Simulation summary

Compound & System & Theory & Remark & gas-phase electronic energy component of the Gibbs free energy of activation at 25 °C [kJ mol⁻¹] & Continuum solvation contribution to ΔG‡ at 25 °C [kJ mol⁻¹] & ΔZPE term of the free-energy barrier ΔG‡ at 25 °C [kJ mol⁻¹] & Thermal enthalpy component of the free energy barrier at 25 °C [kJ mol⁻¹] & -TΔS term in the Gibbs free energy barrier at 25 °C [kJ mol⁻¹] \\
\hline
aqueous-phase Si-C bond scission by acidic hydrolysis (H₃O⁺) in the Si(OH)F₂-CH₂SiH₃ cluster model of SiC or SiCO & associative pathway, 3 additional explicit waters, etchant concentration 1 mol/L & ωB97M-V/SMD//B3LYP-D4 & this method missed its lab check; probably too high, as the hydronium must stay beside the bond & 145.7 & -25.4 & 6.3 & -7.2 & 68.8 \\
aqueous cleavage of the Hf-N bond of Hf(NH2)3-NHHf(NH2)3 (a cluster model of a nitrogen-rich nitride of Hf) by H2O2 (keeping its O-O bond) & plus 3 explicit H2O, etchant conc. 1 M, route beginning with attachment of the incoming group to the metal & ωB97M-V/SMD//B3LYP-D4 & this method missed its lab check; rough, as its top isn't a saddle; the metal has fewer neighbors than in many solids, so may react far more easily than its film; the metal may hold too few waters; ωB97M-V's barriers on metals are below measured ones; forms with a further bridge, which can be much lower, were left out & 71.4 & -22.0 & 1.6 & -0.4 & -0.8 \\
the aqueous cleavage of the Si-O bond of Si(OH)-O at a corner of the cube Si8O12, whose other corners bear H (a cluster model of SiO2) by HF with H3O⁺ & 3 further explicit waters, etchant at 1 mol/L, its parts already together, associative path & ωB97M-V/SMD//B3LYP-D4 & this method missed its lab check & 7.1 & 18.7 & 7.4 & 3.6 & 48.5 \\
aqueous cleavage of the Si-O bond of Si(CH3)3-OSi(OH)3 (a cluster model of a silylated oxide or low-k film) by two HF & 3 additional explicit water molecules, 1 M preassociated etchant, direct pathway without adduct formation & ωB97M-V/SMD//B3LYP-D4 & this method missed its lab check & 72.0 & -42.8 & 3.7 & -1.5 & 59.4 \\
the aqueous cleavage of the Hf-O bond of HfF3-OSi(OH)3 (a cluster model of a silicate of Hf) by acid hydrolysis with H3O⁺ & 3 further explicit waters, etchant at 1 mol/L, hydrolysis & ωB97M-V/SMD//B3LYP-D4 & this method missed its lab check; the metal has fewer neighbors than in many solids, so may react far more easily than its film; the metal may hold too few waters; ωB97M-V's barriers on metals are below measured ones; forms with a further bridge, which can be much lower, were left out & 49.4 & -26.3 & 1.1 & -2.6 & 6.7 \\
the aqueous cleavage of the Si-Si bond of SiH2(OH)-SiH(SiH3)2 (a cluster model of silicon) by OH⁻ & 3 further explicit waters, etchant at 1 mol/L, direct path with no adduct & ωB97M-V/SMD//B3LYP-D4 & this method missed its lab check & 59.3 & 12.2 & -7.7 & -4.7 & 11.9 \\
Si–C bond cleavage in the SiC or SiCO cluster model Si(OH)F₂-CH₂SiH₃ by HF₂⁻ in aqueous solution & associative pathway, 3 additional explicit waters, etchant concentration 1 mol/L & ωB97M-V/SMD//B3LYP-D4 & this method missed its lab check; B3LYP-D4 and ωB97M-V disagree, so the saddle may be misplaced & 20.9 & 23.4 & 6.1 & -0.8 & 57.4 \\
aqueous cleavage of the Si-O bond of Si((CH2)3NH2)(OH)2-OSiH3 (a cluster model of a low-k film or a silane's monolayer) by HF with H3O⁺ & 1 M pre-complexed etchant, +3 explicit H2O, associative route & ωB97M-V/SMD//B3LYP-D4 & this method missed its lab check & -12.7 & 54.1 & 0.5 & -2.1 & 4.0 \\